defect chalcopyrite CdGa2Se4, neutral Ga vacancy (VGa) (site 1 of 2), 35-atom supercell by PBE+D3(BJ) -> M_tot per cell 1 μ_B, max. atomic spin moment ms 0.211 μ_B
B2 BeNi, (110) slab, 11.0 Å slab by vdW-DF-cx -> E_vac − EF 5.23 eV
rock salt NaBr, (001) slab, 11.9 Å slab by LDA (remark: doubtful: it includes the strain energy of another functional's geometry) -> surface energy σ 0.21 J/m2; vs experiment: surface energy 0.178 J/m² ((001) face, extrapolated to 0 K, cleavage or contact angle)
NbZrN2 (P-6m2, no. 187), C substitutional on N (CN), substitution level 1/18 by r2SCAN -> substitutional energy 1.49 eV
cuprostibite (Cu2Sb) by r²SCAN+SOC -> N(E) within ~0.4 eV of EF 0.274 states/eV per atom
WNbSe2Te2 (P3m1), neutral W-on-Nb antisite, 24-atom cell, from the pure elements by LDA (remark: doubtful: it includes the strain energy of another functional's geometry) -> ΔEf 0.96 eV
In2CO (P3m1, no. 156), (11-20) slab, 5.6 Å slab by MACE-MPA-0 (machine-learned potential) -> surface energy σ 0.92 J/m2
Sc2InAl2N5 (C2/m), (110) surface, 8.8 Å film by PBE -> theoretical band-gap energy 0.63 eV
MgSnO2 (P21/m, no. 11), (010) slab, 3.5 Å slab by AM05 -> electron affinity χ 2.71 eV
PtPdGeSi (Pmn21, no. 31) by SevenNet-l3i5 (machine-learned potential) -> formation enthalpy -0.57 eV atom⁻¹
La2TeSO2 (Aem2, no. 39) by MACE-MPA-0 (machine-learned potential) -> mean atomic volume 21.5 Å^3/atom
α-CdSO4 (Pmn21, no. 31), (100) slab, 9.9 Å slab by PBE -> theoretical minimum vertical band gap 3.077 eV
VHfS4 (P2/m) by PBE -> theoretical band-gap energy 0.00 eV
YSc3Cu4 (Im-3m) by PBE -> mean atomic volume 18.3 Å^3/atom
CuAgIn2Se4 (I-4, no. 82) by LDA -> GH 19.46 GPa, VRH Young's modulus 53.00 GPa, ΔH_mix relative to CuInSe2 (I-42d) and AgInSe2 (I-42d) 2.273 meV per atom, polycrystalline Poisson's ratio ν (Hill average) 0.362, longitudinal acoustic velocity (polycrystalline average) 3.896 km/s, vt (polycrystal) 1.812 km/s
antifluorite Li2Te, (111) slab, 11.2 Å slab by SCAN -> IP 4.73 eV
zinc-blende AlP (F-43m), Hg substituting for Al, 1 in 27 by PBE -> substitutional energy 2.62 eV
layered Li2MnO3 (C2/m, no. 12), P substitutional on O (PO) (site 2 of 2), substitution level 1/18 by PBEsol+U -> M_tot per cell 1 μ_B, max. atomic spin moment ms 2.984 μ_B
ordered Ge0.5Si0.5O2 (Cmmm, no. 65), (100) slab, 15.3 Å slab by rigid-ion Morse (force field) -> surface energy σ 2.00 J/m2
HfNbCN (R3m), (11-20) surface, 7.9 Å film by r2SCAN -> theoretical band-gap energy 0.00 eV
rock salt ZrN, (001) slab, 6.9 Å slab by PBE -> E_vac − EF 2.22 eV; vs experiment: ZrN (Fm-3m): work function 3.9 eV
beta-Bi2O3, (001) slab, 8.3 Å slab by PBEsol -> nearest-neighbor distance averaged over all atoms 2.137 Å, slab thickness d between the centres of the outermost atoms 7.814 Å, minimum interatomic distance 2.075 Å
VF4, two-dimensional structure by PBEsol -> theoretical maximum gap around the Fermi energy 2.547 eV, theoretical E_gap (HOMO-LUMO) 0.571 eV
Ta2ZrN3 (P-62m, no. 189), (10-10) slab, 9.2 Å slab by optB88-vdW -> E_vac − EF 5.17 eV